First-principles data

| formula | case | method | remark | length of the shortest titanium–silicon bond [angstrom] | Ti-Si bond length (max) [angstrom] | Ti(surface)-I(adsorbate) bond distance [angstrom] |
|---|---|---|---|---|---|---|
| bare C54-TiSi2(001) | surface Ti atom (bonded to 8 Si, and to I of the adsorbate; 0.1 Å above the adsorbate-free surface's top heavy atom; one of 2 alike) beside intact adsorbed HfI4, coverage 0.64 per nm² | r²SCAN+rVV10 | the thin slab distorts; the surface is metastable, as it has a lower form | 2.59 | 2.86 | 2.94 |